Within r²SCAN+rVV10, the reaction RuCp2 → Ru(C5H5)* + C5H5* (RuCp2 = bis(cyclopentadienyl)ruthenium) on bare Pt(111) (1.07 nm² cell) (remark: its electronic state is in doubt) is found to have a Ru-C distance at the transition state (a bond that the reaction breaks, shortest of 5) of 2.46 Å, a Ru-C distance at the transition state (a bond that the reaction breaks, longest of 5) of 4.67 Å and a lower bound on the transition state's imaginary frequency of 200 cm-1.
The reaction Ru(tmm)(CO)3 → Ru(tmm)(CO)2* + CO* (Ru(tmm)(CO)3 = tricarbonyl(trimethylenemethane)ruthenium) on clean W(110) (1.13 nm² periodic slab model) was studied in r²SCAN+rVV10, where its Ru-C distance at the transition state (a bond that the reaction breaks) equals 2.66 Å and its lower bound on the transition state's imaginary frequency equals 164 cm-1.